Computed values

[r2SCAN+rVV10 with HSE06 band edges] bilayer with PdS2 on top of HfSSe: Ec(PdS2) - Ec(HfSSe) = 0.772 eV
[r2SCAN+rVV10 with HSE06 band edges] bilayer with ZrSeS on top of WSeS: Ec(ZrSeS) - Ec(WSeS) = -0.857 eV
[r2SCAN+rVV10 with HSE06 band edges] bilayer with PdSe2 on top of MoTe2: Ec(PdSe2) - Ec(MoTe2) = 0.0797 eV